DFT results

* I (Immm): r2SCAN+rVV10 CIELAB lightness L* 81, CIE a* -2, colour coordinate b* 24, CIELAB chroma C* 24
* MgZr3NiIr2Al2 (Amm2): r²SCAN CIELAB lightness L* 80, CIE a* -1, colour coordinate b* 5, CIELAB chroma C* 5
* Ti<sub>5</sub>Ru<sub>6</sub>In (Immm): r²SCAN CIELAB lightness L* 81, CIE a* -1, colour coordinate b* -1, CIELAB chroma C* 1
* Y<sub>6</sub>Bi<sub>2</sub>Sb<sub>3</sub>Te (C2/m): r2SCAN+rVV10 CIELAB lightness L* 69, CIE a* -1, colour coordinate b* 1, CIELAB chroma C* 1